DFT results

Crystal; Space group; System; Theory; Remark; Result
intermetallic W4Zn3; Fmmm, orthorhombic; -; r2SCAN meta-GGA; -; calculated VBM–CBM gap 0.00 eV
silver platinum selenide (Ag4PtSe3); P2_1/c, monoclinic; -; r²SCAN+rVV10; -; mean atomic volume 19.6 A^3/atom
GaVO2; R-3m; (0001) surface; r2SCAN meta-GGA; -; WF 4.27 eV
Zn3Ge2Sb4; P-43m, cubic; -; r²SCAN+D4; -; "crystal density 5.67 g cm⁻³; electronic DOS g(E_F) 0.149 per eV per atom"
NaCa6Mn7Te14; P-3; -; r2SCAN meta-GGA; -; formation energy from the elements -1.10 eV per atom
SO2F2; Fmm2, orthorhombic; -; diffusion Monte Carlo on cohesion (with LDA's fixed nodes, against r²SCAN+rVV10); -; cohesive energy correction ΔE_coh from diffusion quantum Monte Carlo -0.13 eV per atom
intermetallic BaIn; Cmcm, orthorhombic; (1 5 0)-oriented surface; GGA-PBEsol; perhaps lowered by a distortion; surface energy per unit area 0.43 J/m²
zirconium rhenium silicide (ZrReSi); P-62m, hexagonal; (11-21)-oriented surface; r2SCAN meta-GGA; -; surface energy per unit area 2.63 J/m²
CaLaHfB3N6; P-1; -; r²SCAN+rVV10; -; bulk modulus K 133 GPa
La3O4F; P-1, triclinic; -; r2SCAN meta-GGA; -; net spin moment 0.00 μB per atom
Ti3TaC; C2/m; -; r2SCAN meta-GGA; -; bulk modulus K 162 GPa
lanthanum magnesium nitride (La2Mg3N4); P6_3/mmc, hexagonal; -; r2SCAN meta-GGA; -; "crystal density 4.90 g cm⁻³; formation energy with respect to competing phases 71 meV atom⁻¹; cohesion energy 4.69 eV per atom"
intermetallic Sc2Mn7; P1, triclinic; -; r2SCAN meta-GGA; -; net spin moment 0.00 μB per atom
cobalt nickel aluminum silicide (Co3NiAlSi3); P2_1, monoclinic; -; r2SCAN meta-GGA; -; mean atomic volume 10.9 A^3/atom
KBaMn4Cu2As5; I4mm, tetragonal; -; r2SCAN meta-GGA; -; "max. atomic moment 3.93 μB; saturation magnetisation μ_0M_s 0.00 T; magnitude of the spin polarisation P at the Fermi energy 0.00 %; min(E_non-FM) − E_FM -353 meV per magnetic atom"
K4BN2Cl; P-1; -; r2SCAN meta-GGA; -; net spin moment 0.00 μB per atom
Al(NO3)2F; P4bm, tetragonal; -; r²SCAN+rVV10; -; formation energy from the elements -1.25 eV per atom
molybdenum gallium carbide (Mo3GaC2); P-6m2, hexagonal; -; r2SCAN meta-GGA; -; formation energy from the elements -0.12 eV per atom
ordered In0.5Al0.5SiS3; R3, rhombohedral; -; r2SCAN meta-GGA; -; calculated VBM–CBM gap 2.23 eV
strontium aluminum carbide (SrAlC2); R-3m, rhombohedral; -; diffusion Monte Carlo on cohesion (with LDA's fixed nodes); -; DMC cohesive energy 5.22 eV per atom
lithium titanium aluminum silicide (Li8TiAl7Si8); F-43m, cubic; -; r2SCAN meta-GGA; -; net spin moment 0.04 μB per atom
Ni3Pt4; R3; (0001) surface; r2SCAN meta-GGA; -; surface energy per unit area 1.72 J/m²
Cs23Ba3GdNi4F48; P1, triclinic; -; r²SCAN+U; -; formation energy from the elements -2.86 eV per atom
silver manganese aluminum telluride (AgMn2AlTe4); I-4, tetragonal; -; r²SCAN+rVV10; -; calculated VBM–CBM gap 1.58 eV
strontium rhodium germanide (SrRh2Ge4); P6_3/mmc, hexagonal; -; PET-MAD, harmonic, on a structure that the potential relaxed and DFT didn't; -; "lowest Γ-point optical phonon frequency from a machine-learned potential (negative if imaginary) 36 1/cm; ω_max(Γ) (MLIP, no LO-TO splitting) 213 1/cm; lowest vibrational wavenumber among modes that double the unit cell (machine-learned force field, negative when imaginary) 21 1/cm; MLIP minimum phonon frequency ω_min (negative if imaginary, otherwise 0) 0 1/cm; highest phonon frequency from a machine-learned interatomic potential 222 1/cm; average phonon frequency from a machine-learning interatomic potential 144 1/cm"
thorium selenide (Th2Se3); Pmc2_1, orthorhombic; -; r2SCAN meta-GGA; -; mean atomic volume 27.5 A^3/atom
CaPt3P2F2; C2/m, monoclinic; -; r2SCAN meta-GGA; -; "crystal density 9.64 g cm⁻³; formation energy with respect to competing phases 93 meV atom⁻¹; cohesion energy 5.30 eV per atom; electronic DOS g(E_F) 0.24 per eV per atom"
LiMnGa2O4(OH)6; P31m; -; r2SCAN meta-GGA; -; "crystal density 2.83 g cm⁻³; cohesion energy 4.09 eV per atom"
LiSbF6; R-3, rhombohedral; -; r²SCAN+rVV10; -; bulk modulus K 27 GPa
La4Co3GeC3; Pm-3n, cubic; double counting: fixed, bands: pbesol, kelvin: 600; PBEsol+DMFT at 600 K with a fixed double counting; -; magnetic-ion character at the poorer band edge in DMFT, set to 0 if gapless or if a wide band determines the gap 0.00 %
vanadium iron gallium germanide (V5Fe10Ga4Ge); I4/m, tetragonal; double counting: fixed, bands: pbesol, kelvin: 600; PBEsol+DMFT at 600 K with a fixed double counting; -; "magnetic-ion character at the poorer band edge in DMFT, set to 0 if gapless or if a wide band determines the gap 0.00 %; DMFT lasting moment m averaged over the Fe sites 0.32 μB"
intermetallic CoZn; P2_1/m, monoclinic; -; r2SCAN meta-GGA; -; "rigidity modulus 58 GPa; Young's modulus (Y) 154 GPa"